Computed values

crystal, space group, theory, cell volume per atom [Å³/atom]
Hf₂GaO₄, #44, r²SCAN, 12.1
CuIrO3, Fd-3m, r²SCAN, 11.3